First-principles data

Pd6CuGa in P4/mmm, neutral N interstitial, 32-atom cell | SOGGA (remark: doubtful: the cells may differ in a second way, such as a distortion that only some of them made, so their differences needn't come from the stated change) | electronic density of states near the Fermi level (within about 0.4 eV) 0.882 states/eV per atom